Simulation summary

Crystal & System & Theory & Remark & Result \\
\hline
TaN(100) (cubic, clean, distorted) & I atom (bonded to 2 Ta of the surface) of reacted HI (split into I (on Ta) and H (on Ta)), θ = 0.65 nm⁻² & r2SCAN ΔSCF on r2SCAN+rVV10 geometries & not checked against measurements; the thin slab distorts; the surface is metastable, as it has a lower form; the slab is probably too thin, so it may be 0.4 eV off; other products may be lower & I 3d5/2 binding energy shift relative to I bonded to H in gas-phase HI (work function of the adsorbate-free surface added) -4.47 eV; I 3d5/2 BE shift, initial-state part (adsorbate-free surface WF added, reference: I bonded to H in gas-phase HI) -1.30 eV; I 3d5/2 BE shift due to final-state effects, referenced to I bound to H in HI vapor (WF of the adsorbate-free surface added to the BE) -3.17 eV \\
bare TiN(100) surface & I atom (bonded to Ti of the surface) of the adsorbed product of the step SiH2I2 → SiH2I* + I*, θ = 0.86 nm⁻² & RPBE ΔSCF on r2SCAN+rVV10 geometries & not checked against measurements; the program warned about the relaxation's electronic state; the product may have lower forms & I 3d5/2 binding energy shift relative to I bonded to Si in gas-phase SiH2I2 (work function of the adsorbate-free surface added) -4.94 eV \\
hydroxylated anatase TiO2(001), with 4.7 terminal OH per nm² & I atom (bonded to Hf, and to Ti of the surface; one of 3 alike) of intact adsorbed HfI4, coverage 0.78 per nm² & PBEsol ΔSCF on r2SCAN+rVV10 geometries & not checked against measurements; the real surface's full reconstruction is left out & I 3d5/2 BE shift (reference: I attached to Hf in HfI4 vapor) -1.58 eV \\